Simulation summary

rev-vdW-DF2//r²SCAN+rVV10 run on (101)-oriented alpha-cristobalite SiO₂ with a silanol number of 4.9 OH/nm2 (all single silanols), reaction O-Al(NMe2)2* + NH3 → O-Al(NH2)(NMe2)* + HNMe2 (co-reactant's ligand exchange; following O-H* + Al(NMe2)3 → O-Al(NMe2)2* + HNMe2; the grafted Al is bonded to one O and one OH of the surface), simulation cell of area 1.63 nm² (remark: not checked against measurements; includes a rearrangement of the surface) finished: ΔE_ads of the pre-reaction complex (negative when bound) = -0.85 eV